First-principles data

According to r2SCAN, MnBe4Al (space group F-43m) has a maximum on-site magnetic moment of 2.87 Bohr magnetons, a volume magnetization μ0M of 0.00 T, an absolute spin polarisation at the Fermi level of 0.00 % and a min(E_non-FM) − EFM of -159 meV per magnetic atom.
At the r²SCAN+rVV10 level, InSi2Sb (space group P-3m1) shows a mean atomic volume of 25 A^3/atom.